Simulation summary

Crystal & Space group & Case & Functional & Remark & Emission width at 300 K (electron capture at charge +1) [eV] \\
\hline
ordered Mg0.75Cd0.25Te & P-43m & vanadium on the Cd site, atomically ordered alloy & DFT-HSE06 & this method missed its lab check on levels & 0.33 \\